We ran HSE06 on monoclinic C4H6Cl2CuN2O2 (#7) and found that its calculated band-gap energy is 3.4 eV.